Computed values

r²SCAN+rVV10 gives Sc2Mg2Co (I4/mmm) an energy of formation of -0.18 eV/atom.

ensemble Monte Carlo (on r²SCAN's valleys corrected by HSE06) gives chalcopyrite ZnSiAs2 a drift velocity of electrons at 100 kV/cm of 0.78 10⁷ cm/s.

HSE06 gives BaMgSi (Pnma) a net moment of 0.00 μB/atom.

r2SCAN gives the (02-1) triclinic Ag-Au-Sn compound Ag5Au4Sn surface (No. 2) a surface energy of 0.83 J/m2.

strained cells' stresses (r²SCAN+rVV10) gives tetragonal zinc beryllium telluride (ZnBeTe2) (No. 115) (temperature: 900, carriers: electrons, doping: 19) a longitudinal modulus, as AMSET was given it of 99 GPa.

r2SCAN gives L12 ScAl3 a volume of 17.1 Å³/atom.

r²SCAN, of the electrons alone, at long wavelengths predicts that triclinic CuGe12Si16P3 (No. 1) has a birefringence of 0.085 and a refractive index of 3.861.

HSE06 gives monoclinic calcium tin nitride (Ca3Sn2N2) (No. 11) a density of 4.25 g/cm³ and an energy above competing phases of 62 meV/atom.

HSE06 predicts that tetragonal strontium iron oxide (SrFeO4) (No. 88) has a computed least direct gap of 3.08 eV.

Boltzmann equation in r²SCAN gives rhombohedral yttrium scandium gallium sulfide (Y9Sc2Ga3S21) (No. 146) (temperature: 300) a mean lattice thermal conductivity in r2SCAN at 300 K of 1.59 W/(m K), a lattice thermal conductivity in its worst direction at 300 K by the Boltzmann equation in r2SCAN of 1.46 W/(m K), a ratio of the best direction's lattice thermal conductivity to the worst's at 300 K by the Boltzmann equation in r2SCAN of 1.28, a mean width of the phonons, as a share of their frequency, at 300 K by the Boltzmann equation in r2SCAN of 1.92 % and a share of the lattice thermal conductivity that is tunnelling between modes at 300 K by the Boltzmann equation in r2SCAN of 22.75 %.

an independent-particle absorption spectrum (r²SCAN+U) predicts that orthorhombic copper manganese vanadium oxide (CuMnVO4) (No. 63) has a limiting solar efficiency of a film 100 nm thick of 18.9 %.

r²SCAN+rVV10 gives tetragonal Pd-Cd-In compound Pd5Cd2In (No. 139) a shear modulus of 49 GPa and a Young's modulus of 132 GPa.

r2SCAN gives CaMg2As2 (P-3m1) a computed band gap of 1.67 eV.

Boltzmann equation in r²SCAN+U predicts that BaMn2(PO4)2 (R-3) has a share of the lattice thermal conductivity that is tunnelling between modes at 300 K by the Boltzmann equation in r2SCAN+U of 12.65 % and a mean width of the phonons, as a share of their frequency, at 300 K by the Boltzmann equation in r2SCAN+U of 2.73 %.

r2SCAN gives the (010) monoclinic BeGeAsP surface (No. 9) a surface energy of 1.00 J/m2.

r2SCAN predicts that orthorhombic scandium tantalum nitride (Sc4TaN5) (No. 71) has a density of 6.47 g/cm³, an energy above competing phases of 37 meV/atom, a cohesive energy of 6.83 eV/atom and a states at Fermi level of 0.17 per eV per atom.

r2SCAN gives the (111) cubic Co-Ir compound Co7Ir surface (No. 225) a surface energy of 2.29 J/m2.

r²SCAN+rVV10, for the best-conducting or the mean polarisation predicts that SrIn2Sn2 (P-3m1) (remark: above a zero of ε1 at 0.72 eV that is too damped to count) has an energy of the lowest plasmon for the best-conducting or the mean polarisation of 11.75 eV.

r2SCAN gives monoclinic Mn-Au compound Mn3Au5 (No. 12) a net moment of 0.00 μB/atom.

HSE06, on the structure from r²SCAN+U, of the electrons alone, at long wavelengths gives scheelite-type YCrO4 a birefringence of 0.068 and a refractive index of 2.151.

r²SCAN+rVV10 predicts that tetragonal thallium cadmium selenide (Tl2Cd5Se8) (No. 119) has a lattice thermal conductivity along a at 300 K by the Boltzmann equation in r2SCAN of 2.14 W/(m K), a lattice thermal conductivity along b at 300 K by the Boltzmann equation in r2SCAN of 2.14 W/(m K), a lattice thermal conductivity along c at 300 K by the Boltzmann equation in r2SCAN of 2.64 W/(m K), a free path beyond which half of the heat is carried at 300 K by the Boltzmann equation in r2SCAN of 59.5 nm, a mean lattice thermal conductivity with one isotope of each element at 300 K by the Boltzmann equation in r2SCAN of 2.33 W/(m K) and a share of the heat-carrying phonons' scattering that is by four-phonon collisions at 300 K by the Boltzmann equation in r2SCAN of 23.1 %.

r2SCAN gives monoclinic indium gallium telluride (InGa2Te3) (No. 12) a bulk modulus of 15 GPa.

r2SCAN gives rock-salt VC (No. 225) a resistivity at 300 K of a square wire 8 nm wide in r2SCAN, with any correction for spin-orbit coupling of 39.7 μΩ cm, a Drude lifetime of the electrons at 300 K in r2SCAN, with any correction for spin-orbit coupling of 3.6 fs, a phonon-limited resistivity at 77 K by Ziman's formula in r2SCAN, with any correction for spin-orbit coupling of 3.63 μΩ cm, a plasma energy in r2SCAN, with any correction for spin-orbit coupling of 6.29 eV, a rise of the phonon-limited resistivity with temperature at 300 K of 0.406 % per K and a ratio of the highest to the lowest resistivity by direction in r2SCAN, with any correction for spin-orbit coupling of 1.00.

r2SCAN predicts that Ti3Ge (I-4) has an energy of formation of -0.49 eV/atom.